Calculated properties

Y2ZnIn (P4/mmm) | DFT-r2SCAN | average Bader volume of Y 18.1 Å^3 | average Bader volume of Zn 27.7 Å^3 | average Bader volume of In 34.2 Å^3
Sb3Te2S8 (C2/m) | r²SCAN+rVV10 | intraband plasma frequency 2.49 eV | rms band velocity at the Fermi level 6.32 ×10⁵ m/s | product of resistivity and mean free path 52.4 ×10⁻¹⁶ Ω m² | lowest Drude plasma frequency 0.50 eV | maximum plasma energy ħω_p 3.86 eV | ρλ product along the best axis 22.6 ×10⁻¹⁶ Ω m²
Sc4SiCBi (#63) | DFT-r2SCAN | bare Drude plasma energy 2.22 eV | lowest bare plasma energy over all polarisations 2.14 eV | lowest-energy plasmon 15.16 eV | solar-weighted absorptance of an optically thick sample 56 % | fraction of daylight transmitted by a 10-nm-thick film 29 % | spectral extent of optical hyperbolicity 0.00 eV
BiAgGe2S6 (#15) | DFT-HSE06 | calculated energy gap 1.9 eV
Al5Cu6Y (#70) | DFT-r2SCAN | absorption cross section per unit volume of a small sphere in water from 400 to 700 nm 12 μm²/μm³ | absorption cross section per unit volume of a small sphere in water from 700 to 1350 nm 4.1 μm²/μm³
Zn2AsAt (#122) | r²SCAN+rVV10 shifted to the HSE06 gap | ordinary-ray index of refraction at a wavelength of 589 nm 3.10 | n_c(589 nm) 3.12
La4SBr5 (#12) | r²SCAN+rVV10 | bare Drude plasma energy 1.72 eV | lowest bare plasma energy over all polarisations 0.42 eV | lowest-energy plasmon 10.09 eV | Q_LSP (−ε′/ε″) at 633 nm 0.19 | solar-weighted absorptance of an optically thick sample 60 % | fraction of daylight transmitted by a 10-nm-thick film 64 %
LaPtAgAl2 (P4/nmm) | DFT-r2SCAN | shortest Pt–Al bond length 2.48 angstrom | shortest Ag–Al bond length 2.66 angstrom | shortest La–Pt bond length 3.34 angstrom
Au3Ca4Si (#25) | DFT-r2SCAN | spectral extent of optical hyperbolicity 0.00 eV | mean imaginary part of the interband dielectric function from 800 to 2500 nm 29
Co3Si (#225) | DFT-r2SCAN | reflectivity for light of wavelength 450 nm 48 % | reflectivity for light of wavelength 550 nm 64 % | reflectivity for light of wavelength 633 nm 50 % | reflectivity for light of wavelength 650 nm 49 %
CaNbRu2 (P4/mmm) | DFT-r2SCAN | CIELAB lightness 79 | CIELAB red-green coordinate a* -6 | CIELAB b* (+ yellow, − blue) 6 | CIELAB chroma 9
SnGa2Zn2 (#139) | DFT-r2SCAN | number of 5s electrons per tin atom in filled states 1.8 | tin 5s band centre (filled states only, Fermi level at zero) -6.56 eV | number of 5p electrons per tin atom in filled states 2.6 | tin 5p band centre (filled states only, Fermi level at zero) -3.15 eV
NiGeP3 (#9) | DFT-r2SCAN | single-crystal elastic constant C46 -7.0 GPa
Al13Os4 (#12) | DFT-r2SCAN | reflectivity for light of wavelength 450 nm 39 % | reflectivity for light of wavelength 550 nm 38 % | reflectivity for light of wavelength 633 nm 35 % | reflectivity for light of wavelength 650 nm 35 %
SrRu4Sn6 (I-42m) | DFT-r2SCAN | single-crystal elastic constant C11 194 GPa | single-crystal elastic constant C12 69.6 GPa | single-crystal elastic constant C13 84.7 GPa | single-crystal elastic constant C33 195 GPa | single-crystal elastic constant C44 67.5 GPa | single-crystal elastic constant C66 45.9 GPa
Sc3Mn2RhSi3 (Amm2) | DFT-r2SCAN | avg. Bader charge (Sc) 1.55 e | avg. Bader charge (Mn) 0.22 e | avg. Bader charge (Rh) -1.23 e | avg. Bader charge (Si) -1.28 e